DFT results

zinc blende GaAs (space group F-43m, No. 216), H-Ga pair (H_i–Ga_As), charge -1, atom: As with 4 Ga at 2.42 to 2.45 Å, 3.9 Å from the defect / r²SCAN / ground-state partial charge on arsenic from Bader analysis: -0.67 e / shift in the QTAIM atomic charge of As from its value in the defect-free crystal: 0.00 e